DFT results

HSE06 ΔSCF on r²SCAN geometries predicts that Y on Cd's site in zinc-blende CdTe (space group F-43m) (charge +1, atom: Te with 3 Cd at 2.89 Å and 1 Y at 2.95 Å, 3.0 Å from the defect) (remark: such values missed their lab check, which had only other elements) has a core-level Te 3d binding-energy shift (relative to the perfect crystal) of 0.35 eV.